According to r2SCAN, Ru3Sc5 in P4/mmm has an ωp of 3.54 eV, an rms electron group velocity at EF of 4.39 ×10⁵ m/s, a ρ0 × λ of 18.5 ×10⁻¹⁶ Ω m², a ħω_p,min of 3.38 eV, a maximum Drude plasma frequency of 3.84 eV and a ρλ product along the best axis of 15.8 ×10⁻¹⁶ Ω m².
According to r2SCAN, BaCu2Si3 in Cmcm has an ωp of 3.63 eV, an rms electron group velocity at EF of 5.20 ×10⁵ m/s, a ρ0 × λ of 21.3 ×10⁻¹⁶ Ω m², a ħω_p,min of 2.82 eV, a maximum Drude plasma frequency of 4.07 eV and a ρλ product along the best axis of 16.6 ×10⁻¹⁶ Ω m².
According to r2SCAN, GeNi9Ti2 in P4/mmm has an ωp of 1.85 eV, an rms electron group velocity at EF of 2.72 ×10⁵ m/s, a ρ0 × λ of 42.9 ×10⁻¹⁶ Ω m², a ħω_p,min of 1.29 eV, a maximum Drude plasma frequency of 2.08 eV and a ρλ product along the best axis of 33.9 ×10⁻¹⁶ Ω m².
According to r2SCAN, Ba3Rh6PtB2 in R-3m has an ωp of 3.16 eV, an rms electron group velocity at EF of 3.74 ×10⁵ m/s, a ρ0 × λ of 19.8 ×10⁻¹⁶ Ω m², a ħω_p,min of 2.99 eV, a maximum Drude plasma frequency of 3.48 eV and a ρλ product along the best axis of 17.1 ×10⁻¹⁶ Ω m².
According to r2SCAN, MgNiCuIn in F-43m has an ωp of 7.27 eV, an rms electron group velocity at EF of 9.17 ×10⁵ m/s and a ρ0 × λ of 8.56 ×10⁻¹⁶ Ω m².
According to r2SCAN, Co6Ga6La in Immm has an ωp of 3.62 eV, an rms electron group velocity at EF of 4.12 ×10⁵ m/s, a ρ0 × λ of 17.8 ×10⁻¹⁶ Ω m², a ħω_p,min of 2.91 eV, a maximum Drude plasma frequency of 4.30 eV and a ρλ product along the best axis of 12.5 ×10⁻¹⁶ Ω m².
At the r2SCAN+U+rVV10 level, Cs2LiNiBr6 in P-3m1 shows an ωp of 1.09 eV, an rms electron group velocity at EF of 2.29 ×10⁵ m/s, a ρ0 × λ of 99.5 ×10⁻¹⁶ Ω m², a ħω_p,min of 0.21 eV, a maximum Drude plasma frequency of 1.32 eV and a ρλ product along the best axis of 67.6 ×10⁻¹⁶ Ω m².
At the r2SCAN level, HPPaRu in P4/nmm shows an ωp of 3.24 eV, an rms electron group velocity at EF of 3.16 ×10⁵ m/s, a ρ0 × λ of 15.5 ×10⁻¹⁶ Ω m², a ħω_p,min of 2.79 eV, a maximum Drude plasma frequency of 3.45 eV and a ρλ product along the best axis of 13.7 ×10⁻¹⁶ Ω m².
At the r2SCAN level, Ir4YZr in F-43m shows an ωp of 3.58 eV, an rms electron group velocity at EF of 3.67 ×10⁵ m/s and a ρ0 × λ of 14.4 ×10⁻¹⁶ Ω m².
According to r2SCAN, Nb3Rh6Zr in P21/m has an ωp of 3.05 eV, an rms electron group velocity at EF of 2.89 ×10⁵ m/s, a ρ0 × λ of 17.3 ×10⁻¹⁶ Ω m², a ħω_p,min of 2.43 eV, a maximum Drude plasma frequency of 3.68 eV and a ρλ product along the best axis of 12.3 ×10⁻¹⁶ Ω m².
At the r2SCAN level, As3C3Cr2Ti4 in C2/c shows an ωp of 1.37 eV, an rms electron group velocity at EF of 1.20 ×10⁵ m/s, a ρ0 × λ of 37.7 ×10⁻¹⁶ Ω m², a ħω_p,min of 1.35 eV, a maximum Drude plasma frequency of 1.39 eV and a ρλ product along the best axis of 37.0 ×10⁻¹⁶ Ω m².
At the r2SCAN level, BaCuIn in Pnma shows an ωp of 1.88 eV, an rms electron group velocity at EF of 4.29 ×10⁵ m/s, a ρ0 × λ of 65.0 ×10⁻¹⁶ Ω m², a ħω_p,min of 1.84 eV, a maximum Drude plasma frequency of 1.91 eV and a ρλ product along the best axis of 63.5 ×10⁻¹⁶ Ω m².
At the r2SCAN level, Ba3Ni2Sn7 in Cmmm shows an ωp of 3.69 eV, an rms electron group velocity at EF of 4.88 ×10⁵ m/s, a ρ0 × λ of 18.7 ×10⁻¹⁶ Ω m², a ħω_p,min of 2.37 eV, a maximum Drude plasma frequency of 4.21 eV and a ρλ product along the best axis of 14.5 ×10⁻¹⁶ Ω m².
According to r2SCAN, Ga6InMg6 in Immm has an ωp of 7.24 eV, an rms electron group velocity at EF of 10.1 ×10⁵ m/s, a ρ0 × λ of 10.2 ×10⁻¹⁶ Ω m², a ħω_p,min of 5.75 eV, a maximum Drude plasma frequency of 8.05 eV and a ρλ product along the best axis of 8.70 ×10⁻¹⁶ Ω m².
According to r2SCAN, Ge2S3SbSc6 in C2/m has an ωp of 3.15 eV, an rms electron group velocity at EF of 5.79 ×10⁵ m/s, a ρ0 × λ of 30.0 ×10⁻¹⁶ Ω m², a ħω_p,min of 2.80 eV, a maximum Drude plasma frequency of 3.46 eV and a ρλ product along the best axis of 25.7 ×10⁻¹⁶ Ω m².
At the r2SCAN level, Ga3Zn in Pm-3m shows an ωp of 11.68 eV, an rms electron group velocity at EF of 17.2 ×10⁵ m/s and a ρ0 × λ of 6.39 ×10⁻¹⁶ Ω m².
At the r2SCAN level, AlCa2Ga3Ir2 in Cm shows an ωp of 4.66 eV, an rms electron group velocity at EF of 5.85 ×10⁵ m/s, a ρ0 × λ of 14.2 ×10⁻¹⁶ Ω m², a ħω_p,min of 2.63 eV, a maximum Drude plasma frequency of 5.45 eV and a ρλ product along the best axis of 10.5 ×10⁻¹⁶ Ω m².
At the r2SCAN level, Al3Pd12W in P4/mmm shows an ωp of 2.87 eV, an rms electron group velocity at EF of 3.15 ×10⁵ m/s, a ρ0 × λ of 22.2 ×10⁻¹⁶ Ω m², a ħω_p,min of 1.82 eV, a maximum Drude plasma frequency of 3.27 eV and a ρλ product along the best axis of 17.7 ×10⁻¹⁶ Ω m².
According to r2SCAN, Mg2MnPd4Sb in R-3m has an ωp of 4.30 eV, an rms electron group velocity at EF of 6.38 ×10⁵ m/s, a ρ0 × λ of 17.8 ×10⁻¹⁶ Ω m², a ħω_p,min of 2.89 eV, a maximum Drude plasma frequency of 4.85 eV and a ρλ product along the best axis of 14.3 ×10⁻¹⁶ Ω m².
At the r2SCAN level, CuPdSe4 in P2/c shows an ωp of 2.71 eV, an rms electron group velocity at EF of 2.90 ×10⁵ m/s, a ρ0 × λ of 21.3 ×10⁻¹⁶ Ω m², a ħω_p,min of 2.55 eV, a maximum Drude plasma frequency of 2.99 eV and a ρλ product along the best axis of 18.6 ×10⁻¹⁶ Ω m².
At the r2SCAN level, NOY2 in C2/c shows an ωp of 5.43 eV, an rms electron group velocity at EF of 8.45 ×10⁵ m/s, a ρ0 × λ of 14.5 ×10⁻¹⁶ Ω m², a ħω_p,min of 5.13 eV, a maximum Drude plasma frequency of 5.64 eV and a ρλ product along the best axis of 13.7 ×10⁻¹⁶ Ω m².
According to r2SCAN, AlGe3Y4 in Pmm2 has an ωp of 3.35 eV, an rms electron group velocity at EF of 4.31 ×10⁵ m/s, a ρ0 × λ of 19.5 ×10⁻¹⁶ Ω m², a ħω_p,min of 1.72 eV, a maximum Drude plasma frequency of 4.97 eV and a ρλ product along the best axis of 8.80 ×10⁻¹⁶ Ω m².
At the r2SCAN level, Hf3NTa in Pmn21 shows an ωp of 2.73 eV, an rms electron group velocity at EF of 2.97 ×10⁵ m/s, a ρ0 × λ of 20.4 ×10⁻¹⁶ Ω m², a ħω_p,min of 1.43 eV, a maximum Drude plasma frequency of 3.30 eV and a ρλ product along the best axis of 14.5 ×10⁻¹⁶ Ω m².
According to r2SCAN, AlGa3Pt4 in R3 has an ωp of 3.12 eV, an rms electron group velocity at EF of 5.25 ×10⁵ m/s, a ρ0 × λ of 28.2 ×10⁻¹⁶ Ω m², a ħω_p,min of 3.08 eV, a maximum Drude plasma frequency of 3.14 eV and a ρλ product along the best axis of 27.8 ×10⁻¹⁶ Ω m².
According to r2SCAN, Cu2NiPSe4 in P1 has an ωp of 0.69 eV, an rms electron group velocity at EF of 1.89 ×10⁵ m/s, a ρ0 × λ of 223 ×10⁻¹⁶ Ω m², a ħω_p,min of 0.44 eV, a maximum Drude plasma frequency of 0.89 eV and a ρλ product along the best axis of 142 ×10⁻¹⁶ Ω m².
According to r2SCAN, MoOsTa6 in I4/mmm has an ωp of 6.17 eV, an rms electron group velocity at EF of 6.66 ×10⁵ m/s, a ρ0 × λ of 9.14 ×10⁻¹⁶ Ω m², a ħω_p,min of 4.90 eV, a maximum Drude plasma frequency of 6.72 eV and a ρλ product along the best axis of 7.78 ×10⁻¹⁶ Ω m².
At the r2SCAN level, Ca3Mg2In3 in Immm shows an ωp of 3.89 eV, an rms electron group velocity at EF of 6.51 ×10⁵ m/s, a ρ0 × λ of 23.4 ×10⁻¹⁶ Ω m², a ħω_p,min of 3.49 eV, a maximum Drude plasma frequency of 4.48 eV and a ρλ product along the best axis of 18.9 ×10⁻¹⁶ Ω m².
At the r2SCAN level, CaNi12 in I4/mmm shows an ωp of 4.11 eV, an rms electron group velocity at EF of 2.51 ×10⁵ m/s, a ρ0 × λ of 11.3 ×10⁻¹⁶ Ω m², a ħω_p,min of 4.03 eV, a maximum Drude plasma frequency of 4.27 eV and a ρλ product along the best axis of 10.9 ×10⁻¹⁶ Ω m².
At the r2SCAN level, BaPd4Sn2 in I4/mcm shows an ωp of 3.90 eV, an rms electron group velocity at EF of 5.14 ×10⁵ m/s, a ρ0 × λ of 18.1 ×10⁻¹⁶ Ω m², a ħω_p,min of 3.76 eV, a maximum Drude plasma frequency of 4.17 eV and a ρλ product along the best axis of 14.6 ×10⁻¹⁶ Ω m².
According to r2SCAN, Al2Ni3Pt4 in C2/m has an ωp of 4.23 eV, an rms electron group velocity at EF of 3.73 ×10⁵ m/s, a ρ0 × λ of 14.0 ×10⁻¹⁶ Ω m², a ħω_p,min of 3.81 eV, a maximum Drude plasma frequency of 4.73 eV and a ρλ product along the best axis of 12.9 ×10⁻¹⁶ Ω m².
At the r2SCAN+rVV10 level, BaIn2As in P4mm shows an ωp of 3.24 eV, an rms electron group velocity at EF of 7.47 ×10⁵ m/s, a ρ0 × λ of 35.7 ×10⁻¹⁶ Ω m², a ħω_p,min of 0.87 eV, a maximum Drude plasma frequency of 3.92 eV and a ρλ product along the best axis of 24.7 ×10⁻¹⁶ Ω m².
At the r2SCAN level, CuNNiSr2 in P4/mmm shows an ωp of 3.59 eV, an rms electron group velocity at EF of 4.59 ×10⁵ m/s, a ρ0 × λ of 19.0 ×10⁻¹⁶ Ω m², a ħω_p,min of 2.76 eV, a maximum Drude plasma frequency of 4.84 eV and a ρλ product along the best axis of 10.8 ×10⁻¹⁶ Ω m².